First-principles data

Within HSE06-D3(BJ)//r²SCAN+rVV10, the etch step (*O)3Si(SH) + HCl(g) → (*O)2SiCl(SH) + *OH (HCl breaking the Si-O back bond) on α-cristobalite SiO₂(101) surface with 4.9 single silanols/nm² (1.63 nm² supercell) (remark: r2SCAN+rVV10 missed its lab check on barriers) is found to have an activation barrier (from the adsorbed state) of 1.78 eV, a transition-state energy (relative to the separated reactants) of 1.35 eV and a reverse barrier of 0.42 eV.
CHOH* → COH* + H* on the Sc/Si-terminated ScSi(010) surface (lattice constants c < a < b) was studied in rev-vdW-DF2 (remark: not checked against measurements; the program warned about an electronic state), where its reaction energy (each species adsorbed separately) equals 0.10 eV.
Within r2SCAN, a Ga atom (bonded to 4 O at 1.81 to 1.88 Å) in amorphous In-Ga-Zn oxide (In:Ga:Zn = 1:1:2) (defect-free, quenched sample 2) (remark: such values missed their lab check; a learned potential made the glass) is found to have a quadrupole coupling C_Q of ⁷¹Ga of -17.7 MHz and a field-gradient asymmetry η of 0.32.
the gas-phase reaction GaH3(AsH3) → GaH3 + AsH3 was studied in r²SCAN-D4//PBE0-D3(BJ) (remark: this method missed its lab check), where its bond dissociation enthalpy at 298 K equals 43.2 kJ/mol.
Within RPBE, a single Mo adatom on Si-substituted Co(0001) (Si in 1/4 of the top layer) (remark: not checked against measurements; the added element's arrangement is assumed) is found to have a hopping diffusion barrier in the easiest direction of 0.191 eV.
interstitial H in amorphous InGaZnO₄ (cooling rate of 270 × 10¹² K/s) was studied in HSE06 (remark: a learned potential made the glass; probably too shallow; leaves out levels buried in the valence band), where its standard deviation over sites of the filled Kohn-Sham level of H (charge -1) equals 0.21 eV.
Mg substituting for one Mo atom at a depth of 3.0 Å in Mo(100) was studied in rev-vdW-DF2 (remark: this method missed its lab check on pure metals; reference state: run without spin, though it may be magnetic), where its segregation energy (from the like site 4.6 Å deep, negative if this site is favored) equals -0.57 eV.
Within unimolecular rate theory on CCSD(T)//PBE0-D3(BJ), gaseous Al(CH3)3 (p = 10 Pa, p(N₂) = 100 Pa) (remark: the same calculation in ωB97M-V missed its lab check on main-group rates) is found to have a log10 of an upper bound on the total one-step unimolecular decomposition rate in s⁻¹ (100 °C) of -30.5, a log10 of an upper bound on the total one-step unimolecular decomposition rate in s⁻¹ (200 °C) of -20.3, a log10 of an upper bound on the total one-step unimolecular decomposition rate in s⁻¹ (300 °C) of -13.7, a log10 of an upper bound on the total one-step unimolecular decomposition rate in s⁻¹ (400 °C) of -9.0 and a temperature at which an upper bound on the total one-step unimolecular decomposition rate reaches 0.01 s⁻¹ of 640 °C.
the gas-phase EI fragmentation pathway HfBr₂ + e⁻ → HfBr + Br⁺ + 2e⁻ was studied in ωB97M-V//ωB97X-D3(BJ) (remark: not checked against measurements; includes a large, rough spin-orbit shift; spin-contaminated), where its thermochemical threshold energy at 0 K equals 16.24 eV.
Within PBE0-D3(BJ)//ωB97X-D3(BJ), the gas-phase dissociative electron attachment e⁻ + CF3COMe → CF3 + CH3CO⁻ (parent molecule: 1,1,1-trifluoroacetone) (remark: not checked against measurements) is found to have a thermochemical threshold energy at 0 K of 3.19 eV.
the gas-phase reaction BiCl2(OH) → BiCl2 + OH was studied in PBE0-D3(BJ), where its Bi-O distance to the leaving ligand in the reactant equals 2.033 Å, its total Wiberg-Mayer bond order to the leaving ligand equals 0.81, its relaxed force constant of the bond that breaks equals 302 N/m, its Bader charge on the leaving ligand in the reactant equals -0.57 e and its electronic dissociation energy to unrelaxed fragments equals 327 kJ/mol.
Within ωB97M-V//ωB97X-D3(BJ), the gas-phase dissociation RhCp(CO)⁺ → Rh(CO) + Cp⁺ (remark: not checked against measurements; unsure, as CCSD(T) disagrees) is found to have a dissociation energy at 0 K of 4.42 eV.
Within r2SCAN, the perfect screw dislocation in SiC in F-43m (Burgers vector 1/2⟨110⟩, line along ⟨110⟩, lowest core structure found, dipole array with cores 15 Å apart) (remark: the same calculation in HSE06 missed its lab check) is found to have a highest filled level above the bulk valence band (with a bulk gap of 1.72 eV) of 0.40 eV and a lowest empty level above the bulk valence band (with a bulk gap of 1.72 eV) of 1.80 eV.
Within r²SCAN+rVV10, HF adsorbed on zinc-blende ZnS(110), with one H2S for each top Zn, a third of them split into SH and H (not dissociated, surface concentration 0.82E14 cm-2) (remark: the surface is metastable, as it has a lower form) is found to have a deformation energy of the surface of 0.10 eV, a deformation energy of the adsorbate of 0.06 eV, an interaction energy of the deformed adsorbate and surface of -0.72 eV, a nonlocal dispersion term of the adsorption energy of -0.07 eV, a zero-point energy change on adsorption of 0.06 eV and a highest harmonic wavenumber of the adsorbate of 3047 cm-1.
Within transition-state theory on optB88-vdW//r²SCAN+rVV10, the reaction HfCpCl3 → Hf(C5H5)Cl2* + Cl* (HfCpCl3 = trichloro(cyclopentadienyl)hafnium) at a full inhibitor layer of bis(dimethylamino)dimethylsilane (bound by SiMe2(NMe2)2 → SiC4H12N* + C2H6N*; 1.3 per nm²), less one molecule per cell, on bare W(110) (1.48 nm² cell, gas at 10 Pa) (remark: not checked against measurements; an upper limit; with estimated vibrations) is found to have a log10 of the net rate per site in s⁻¹, ignoring competing reactions (150 °C) of 4.1, a log10 of the net rate per site in s⁻¹, ignoring competing reactions (250 °C) of 4.1 and a log10 of the net rate per site in s⁻¹, ignoring competing reactions (350 °C) of 3.8.
initially unpassivated ruthenium (101̄0) surface with oxygen adsorbed to an areal density of 4.4 atoms/nm² (surface unit cell of 0.92 nm²) was studied in r²SCAN+rVV10 (remark: from a provisional projection; r2SCAN+rVV10's magnetism here may be an artefact), where its mean ICOHP of the intact back bonds to Ru before the modification (surface Ru bonded to 1 O of the added atoms) equals -1.61 eV and its mean ICOHP of the intact back bonds to Ru after the modification (surface Ru bonded to 1 O of the added atoms) equals -1.46 eV.